Simulation summary

S on 1L 1T-ZrS2 (one adsorbed atom)
functional: transition-state theory on r²SCAN+rVV10
remark: this method missed its lab check on barriers
k_hop per path along the easiest direction (T = 25 °C): 580 s⁻¹
k_hop per path along the easiest direction (T = 100 °C): 67000 s⁻¹
k_hop per path along the easiest direction (T = 250 °C): 1.5e+07 s⁻¹
k_hop per path along the easiest direction (T = 400 °C): 3e+08 s⁻¹

a single Ga adatom on bare RuAl(110)
functional: transition-state theory on rev-vdW-DF2
remark: the same calculation in r2SCAN+rVV10 missed its lab check on barriers
k_hop per path along the easiest direction (T = 25 °C): 18000 s⁻¹
k_hop per path along the easiest direction (T = 100 °C): 950000 s⁻¹
k_hop per path along the easiest direction (T = 250 °C): 9e+07 s⁻¹
k_hop per path along the easiest direction (T = 400 °C): 1.1e+09 s⁻¹

isolated Re adatom on Mo(110)
functional: transition-state theory on r²SCAN+rVV10
remark: this method missed its lab check on barriers
k_hop per path along the easiest direction (T = 25 °C): 0.074 s⁻¹
k_hop per path along the easiest direction (T = 100 °C): 35 s⁻¹
k_hop per path along the easiest direction (T = 250 °C): 38000 s⁻¹
k_hop per path along the easiest direction (T = 400 °C): 1.9e+06 s⁻¹

isolated Cu adatom on Ru(0001) covered with 0.25 ML of N
functional: transition-state theory on RPBE
remark: not checked against measurements; the added element's arrangement is assumed; the prefactor is assumed, and may be tenfold off
k_hop per path along the easiest direction (T = 25 °C): 1.2e+09 s⁻¹
k_hop per path along the easiest direction (T = 100 °C): 8.3e+09 s⁻¹
k_hop per path along the easiest direction (T = 250 °C): 8.3e+10 s⁻¹
k_hop per path along the easiest direction (T = 400 °C): 3.2e+11 s⁻¹

a single Co adatom on Cu(111) with Pb in a quarter of its top layer
functional: transition-state theory on RPBE with r²SCAN+rVV10's prefactor
remark: not checked against measurements; the added element's arrangement is assumed
k_hop per path along the easiest direction (T = 25 °C): 890 s⁻¹
k_hop per path along the easiest direction (T = 100 °C): 73000 s⁻¹
k_hop per path along the easiest direction (T = 250 °C): 1.1e+07 s⁻¹
k_hop per path along the easiest direction (T = 400 °C): 1.8e+08 s⁻¹